Q: What does PBEsol+DMFT at 600 K with a fixed double counting give for K4V7CuAs8 (space group C2) (double counting: fixed, bands: pbesol, kelvin: 600)?
A: The magnetic-ion share of the DMFT DOS at the gap edge where that share is smaller (0 if gapless or if a wide band sets the gap) is 0.00 %.

Task: estimate the PBEsol+DMFT at 600 K result for Ba3Nb2O7 (space group I4/mmm).
Answer: magnetic-ion share of the DMFT DOS at the gap edge where that share is smaller (0 if gapless or if a wide band sets the gap) 0.00 %

Q: What does r2SCAN+DMFT at 600 K with a fixed double counting give for Co5SiB2 (space group I4/mcm) (double counting: fixed, bands: r2scan, kelvin: 600)?
A: The magnetic-ion share of the DMFT DOS at the gap edge where that share is smaller (0 if gapless or if a wide band sets the gap) is 0.00 %.

Q: What does PBEsol+DMFT at 600 K with a fixed double counting give for RuIr2O6 (space group P4_2/mnm) (double counting: fixed, bands: pbesol, kelvin: 600)?
A: The magnetic-ion share of the DMFT DOS at the gap edge where that share is smaller (0 if gapless or if a wide band sets the gap) is 0.00 %.

Q: What does r2SCAN+DMFT at 300 K with a fixed double counting give for Mn2Al9 (space group C2/m) (double counting: fixed, bands: r2scan, kelvin: 300)?
A: The magnetic-ion share of the DMFT DOS at the gap edge where that share is smaller (0 if gapless or if a wide band sets the gap) is 0.00 %.

Q: What does PBEsol+DMFT at 600 K give for CoB2O4 (cobalt metaborate) (space group P1)?
A: The magnetic-ion share of the DMFT DOS at the gap edge where that share is smaller (0 if gapless or if a wide band sets the gap) is 52 %.

Task: estimate the PBEsol+DMFT at 600 K with a fixed double counting result for Ti2MoFe6 (space group I41/amd) (double counting: fixed, bands: pbesol, kelvin: 600).
Answer: magnetic-ion share of the DMFT DOS at the gap edge where that share is smaller (0 if gapless or if a wide band sets the gap) 0.00 %

Task: estimate the r2SCAN+DMFT at 600 K with J = 0.65 eV and a fixed double counting result for Ti4FeCoRh4Sn4 (space group P-42m) (j: 0.65, double counting: fixed, bands: r2scan, kelvin: 600).
Answer: magnetic-ion share of the DMFT DOS at the gap edge where that share is smaller (0 if gapless or if a wide band sets the gap) 0.00 %

Q: What does r2SCAN+DMFT at 600 K with J = 0.25 eV give for Ti2O3 (dititanium trioxide) (space group Ia-3) (j: 0.25, double counting: following, bands: r2scan, kelvin: 600)?
A: The magnetic-ion share of the DMFT DOS at the gap edge where that share is smaller (0 if gapless or if a wide band sets the gap) is 0.00 %.

Q: What does PBEsol+DMFT at 600 K with a fixed double counting give for Nb8Co4C9 (space group C2/m) (double counting: fixed, bands: pbesol, kelvin: 600)?
A: The magnetic-ion share of the DMFT DOS at the gap edge where that share is smaller (0 if gapless or if a wide band sets the gap) is 0.00 %.

Q: What does r2SCAN+DMFT at 600 K with a fixed double counting give for Zr2FeRh (space group Fm-3m) (double counting: fixed, bands: r2scan, kelvin: 600)?
A: The magnetic-ion share of the DMFT DOS at the gap edge where that share is smaller (0 if gapless or if a wide band sets the gap) is 0.00 %.